First-principles data

AlCl adsorbed on Al/Ni-terminated NiAl(110) | r2SCAN+rVV10//rev-vdW-DF2 (remark: the same calculation in rev-vdW-DF2 missed its lab check) | energy of adsorption (negative = exothermic): -2.87 eV | ΔE_f (vs. Al(s), HCl(g), H2(g)): -2.11 eV
SiH3(NMe2) adsorbed on fluorinated bixbyite In2O3(111), with 3.4 bridging F per nm², coverage 0.56 per nm², intact | r2SCAN+rVV10 (remark: not checked against measurements; at best metastable, as a reacted form is lower in r2SCAN+rVV10; a bond of the surface opens) | adsorption energy, defined as E(adsorbate/surface) − E(surface) − E(free adsorbate): -1.33 eV
AlMe2Cl adsorbed on Si0.5Ge0.5(100), with OH on each dimer's Si and H on its Ge, on alternate sides of the row, coverage 0.82 per nm², intact | HSE06-D3//r2SCAN+rVV10 (remark: not checked against measurements; one random arrangement of the alloy; counts from the monomer, though the vapour can be largely dimers) | adsorption energy, defined as E(adsorbate/surface) − E(surface) − E(free adsorbate): -1.65 eV
InMe3 adsorbed on bare InP(110), coverage 0.68 per nm², intact | r2SCAN+rVV10 (remark: this method missed its lab check; partly dissociated, with a bond stretched by over 18%; at best metastable, as a reacted form is lower in r2SCAN+rVV10) | adsorption energy, defined as E(adsorbate/surface) − E(surface) − E(free adsorbate): -1.51 eV
trimethylaluminium on clean Al(111), molecularly adsorbed at 0.91 per nm² | rev-vdW-DF2 (remark: the same calculation in r2SCAN+rVV10 missed its lab check; counts from the monomer, though the vapour can be largely dimers) | adsorption energy, defined as E(adsorbate/surface) − E(surface) − E(free adsorbate): -0.67 eV
SiPh(OMe)3 adsorbed on amorphous Al2O3 with 7.2 OH per nm², molecularly adsorbed at 0.45 per nm² | r2SCAN+rVV10 (remark: not checked against measurements; one small patch, and a learned potential made the glass; the surface is metastable, as it has a lower form) | adsorption energy, defined as E(adsorbate/surface) − E(surface) − E(free adsorbate): -1.67 eV
InMe3 adsorbed on hydroxylated monoclinic ZrO2(-111), with 4.5 bridging OH per nm², molecularly adsorbed at 0.75 per nm² | RPA@PBEsol//r2SCAN+rVV10 (remark: not checked against measurements; a bond of the surface opens) | adsorption energy, defined as E(adsorbate/surface) − E(surface) − E(free adsorbate): -1.13 eV
H2O adsorbed on fluorinated monoclinic HfO2(001), with 7.6 bridging F per nm², coverage 0.95 per nm², intact | rev-vdW-DF2//r2SCAN+rVV10 (remark: not checked against measurements; one of several forms of this termination; the surface is metastable, as it has a lower form) | adsorption energy, defined as E(adsorbate/surface) − E(surface) − E(free adsorbate): -1.19 eV